Computed values

- polar orthorhombic HfO<sub>2</sub> (Pca2<sub>1</sub>), hafnium-site cobalt (Co<sub>Hf</sub>): DFT-HSE06 nearest-neighbour Co–O distance, charge state +2 1.82 Å, displacement of Co from the lattice site in charge state +2 0.34 Å, nearest-neighbour Co–O distance, charge state -1 1.83 Å, displacement of Co from the lattice site in charge state -1 0.26 Å, nearest-neighbour Co–O distance, charge state -2 2.06 Å, displacement of Co from the lattice site in charge state -2 0.13 Å
- bixbyite Y<sub>2</sub>O<sub>3</sub>, interstitial cobalt atom (Co<sub>i</sub>): DFT-r2SCAN nearest-neighbour Co–O distance, charge state +4 1.95 Å, nearest-neighbour Co–O distance, charge state +3 2.01 Å, nearest-neighbour Co–O distance, charge state +2 1.92 Å, nearest-neighbour Co–O distance, charge state +1 2.23 Å, nearest-neighbour Co–O distance, charge state -1 1.84 Å, nearest-neighbour Co–O distance, charge state -2 1.84 Å
- HfZrO<sub>4</sub> (P-1), hafnium-site cobalt (Co<sub>Hf</sub>), chemically ordered alloy: DD-RSH-CAM nearest-neighbour Co–O distance, charge state +2 1.78 Å, displacement of Co from the lattice site in charge state +2 0.65 Å, nearest-neighbour Co–O distance, charge state 0 1.87 Å, displacement of Co from the lattice site in charge state 0 0.34 Å, nearest-neighbour Co–O distance, charge state -1 1.88 Å, displacement of Co from the lattice site in charge state -1 0.21 Å